Calculated properties

According to r2SCAN+D3(BJ), ordered Hf0.75Zr0.25Se2 (R-3m) has an elastic constant C33 of 34.57 GPa, an elastic constant C44 of 4.40 GPa, an energy of mixing from ZrSe2 and HfSe2 in the R-3m structure of 0.601 meV/atom and a Poisson's ratio (Hill average) of 0.272. According to PBEsol, Hf2NbB6 (P6/mmm) has an elastic constant C33 of 450.6 GPa, an elastic constant C44 of 262.9 GPa, a highest zone-centre vibration of the computed cell of 830.4 cm⁻¹, a Poisson's ratio (Hill average) of 0.170, a longitudinal speed of sound in a polycrystal of 7.703 km/s and a transverse speed of sound in a polycrystal of 4.858 km/s.